With DFT (r2SCAN), we obtain for As4Co6Zr [P-6m2] a field gradient Vzz (Zr) of -3.28 ×10²¹ V/m², a field gradient's asymmetry (Zr) of 0.13, a quadrupole coupling size (Zr) of 13.9 MHz and a highest NQR line (Zr) of 4.17 MHz. With r2SCAN+rVV10, we obtain for Sb3TeY4 [Pm-3m] a field gradient Vzz (Sb) of -1.94 ×10²¹ V/m², a field gradient's asymmetry (Sb) of 0.00, a quadrupole coupling size (Sb) of 25.5 MHz, a highest NQR line (Sb) of 7.64 MHz and a field gradient Vzz (Te) of 0.00 ×10²¹ V/m².